Calculated properties

Q: What does PBEsol give for Sc_Y (site 3 of 4) in Y4CuSn8 in Pmm2 (substituted fraction x = 1/8)?
A: The density of states within about 0.4 eV of the Fermi level is 0.371 states/eV per atom.

Q: What does r2SCAN give for ErNiC2 in Amm2?
A: The density of states within about 0.4 eV of the Fermi level is 0.984 states/eV per atom, the spin polarisation near the Fermi level is -73.18 % and the largest spin moment on one atom is 2.914 μB.

Task: estimate the HSE06 result for Ca3Pt2Ga4 in C2/m.
Answer: density of states within about 0.4 eV of the Fermi level 0.397 states/eV per atom

Task: estimate the rVV10 result for MnIrCoGe in F-43m.
Answer: density of states within about 0.4 eV of the Fermi level 0.377 states/eV per atom, spin polarisation near the Fermi level 48.34 % and largest spin moment on one atom 3.225 μB

Q: What does HSE06 give for Sn_Ta in TaSi2 (tantalum disilicide) in P3_112 (substituted fraction x = 1/9)?
A: The density of states within about 0.4 eV of the Fermi level is 0.251 states/eV per atom.

Task: estimate the r2SCAN+D3(BJ) result for a neutral Se vacancy (site 4 of 4) in Hf3TaS4Se4 in Cm (24-atom cell).
Answer: density of states within about 0.4 eV of the Fermi level 0.417 states/eV per atom

Task: estimate the HSE12 result for Pb_Zr (site 1 of 3) in HfZr5N6 in P-6m2 (substituted fraction x = 1/20).
Answer: density of states within about 0.4 eV of the Fermi level 0.192 states/eV per atom

Task: estimate the mBEEF result for Hf3Cu6Ga5 in C2/m.
Answer: density of states within about 0.4 eV of the Fermi level 0.389 states/eV per atom

Q: What does r2SCAN+SOC give for Ru3CoNi2Al6 in Amm2 (remark: doubtful)?
A: The density of states within about 0.4 eV of the Fermi level is 0.406 states/eV per atom.

Task: estimate the TM result for Ge substituting for C in Ta3AlC2 in P63/mmc (1 in 16).
Answer: density of states within about 0.4 eV of the Fermi level 0.220 states/eV per atom

Task: estimate the r2SCAN result for Ga substituting for Al (next to 3 Al, 3 Co, 3 Cu and 2 Ir) in IrCo2Cu2Al5 in C2/m (1 in 15).
Answer: density of states within about 0.4 eV of the Fermi level 0.451 states/eV per atom

Q: What does PBEsol give for the (010) surface of orthorhombic NiGe in Pnma (5.1 Å film)?
A: The density of states within about 0.4 eV of the Fermi level is 0.549 states/eV per atom.

Q: What does r2SCAN give for Bi_W (15-fold site) in W5Si3 (pentatungsten trisilicide) in C2/c (substituted fraction x = 1/20)?
A: The density of states within about 0.4 eV of the Fermi level is 0.529 states/eV per atom.

Q: What does r2SCAN give for Y2NiPdAs2 in Pmc2_1?
A: The density of states within about 0.4 eV of the Fermi level is 0.362 states/eV per atom.

Task: estimate the SG4 result for Al_i⁰ in Ga7AlN6P2 in P3m1 (simulation box of 48 atoms).
Answer: density of states within about 0.4 eV of the Fermi level 0.077 states/eV per atom

Q: What does PBEsol give for Co_Pt (site 1 of 3) in Y2Pt4Al3Sn in C222 (substituted fraction x = 1/12)?
A: The density of states within about 0.4 eV of the Fermi level is 0.497 states/eV per atom.

Task: estimate the PBEsol result for CaAu2Al in P63/mmc.
Answer: density of states within about 0.4 eV of the Fermi level 0.387 states/eV per atom, shear modulus (Hill average) 33.75 GPa, Young's modulus (Hill average) 87.10 GPa, elastic constant C11 149.0 GPa, elastic constant C12 77.69 GPa and elastic constant C13 46.87 GPa

Task: estimate the MS2 result for YCo2P2 in P-3m1.
Answer: density of states within about 0.4 eV of the Fermi level 0.667 states/eV per atom

Q: What does HSE06 give for LaMgPd2Hg in F222?
A: The density of states within about 0.4 eV of the Fermi level is 0.454 states/eV per atom.

Task: estimate the rev-vdW-DF2 result for v_Pt⁰ (8-fold site) in Ca2Pt3InGa4 in P-4m2 (simulation box of 30 atoms).
Answer: density of states within about 0.4 eV of the Fermi level 0.462 states/eV per atom

Q: What does HSE06 give for Au_Si in CsCl-type ruthenium monosilicide (substituted fraction x = 1/16)?
A: The density of states within about 0.4 eV of the Fermi level is 0.175 states/eV per atom.

Q: What does LDA give for Hf7Nb12Mo2W7C21 in R3 (well-separated dopants)?
A: The density of states within about 0.4 eV of the Fermi level is 0.338 states/eV per atom.

Q: What does MS2 give for Hg_Al (site 1 of 3) in WAl5 in P6_322 (substituted fraction x = 1/30)?
A: The density of states within about 0.4 eV of the Fermi level is 0.203 states/eV per atom.

Task: estimate the PBEsol result for Sc_Ni⁰ (site 2 of 4) in Sc3Ni8Sn in Cm (simulation box of 36 atoms).
Answer: density of states within about 0.4 eV of the Fermi level 0.815 states/eV per atom